Calculated properties

gaseous Si(OMe)3(dmae), name: (2-dimethylaminoethoxy)trimethoxysilane
functional: binary-encounter-Bethe (BEB) theory on G0W0 levels//ωB97X-D3(BJ)
remark: not checked against measurements
electron energy at the peak of the ionization cross section: 80 eV

gaseous SnOI, name: iodooxotin
functional: binary-encounter-Bethe (BEB) theory on G0W0 levels//ωB97X-D3(BJ)
remark: not checked against measurements
electron energy at the peak of the ionization cross section: 58 eV

gaseous SnI3, name: tin triiodide
functional: binary-encounter-Bethe (BEB) theory on G0W0 levels//ωB97X-D3(BJ)
remark: not checked against measurements
electron energy at the peak of the ionization cross section: 51 eV

gaseous SiCl(NMe2)3, name: chlorotris(dimethylamino)silane
functional: binary-encounter-Bethe (BEB) theory on G0W0 levels//ωB97X-D3(BJ)
remark: not checked against measurements
electron energy at the peak of the ionization cross section: 72 eV

gaseous Al(OH)2, name: dihydroxoaluminium
functional: binary-encounter-Bethe (BEB) theory on G0W0 levels//ωB97X-D3(BJ)
remark: not checked against measurements
electron energy at the peak of the ionization cross section: 78 eV

gaseous PEt2, name: diethylphosphorus
functional: binary-encounter-Bethe (BEB) theory on G0W0 levels//ωB97X-D3(BJ)
remark: not checked against measurements
electron energy at the peak of the ionization cross section: 67 eV

gaseous BBr2I, name: dibromoiodoborane
functional: binary-encounter-Bethe (BEB) theory on G0W0 levels//ωB97X-D3(BJ)
remark: not checked against measurements
electron energy at the peak of the ionization cross section: 59 eV

gaseous InH2I, name: dihydridoiodoindium
functional: binary-encounter-Bethe (BEB) theory on G0W0 levels//ωB97X-D3(BJ)
remark: not checked against measurements
electron energy at the peak of the ionization cross section: 59 eV